compound, symmetry, method, E_f [eV per atom]
tetragonal Cs2F4Pd, I4/mmm, DFT-r2SCAN, -2.37
orthorhombic CuI2K5O2, Pbam, DFT-r2SCAN, -1.41